intermetallic Zr2Co2Zn [Immm, orthorhombic] was studied in r2SCAN meta-GGA, where its calculated band gap equals 0.00 eV.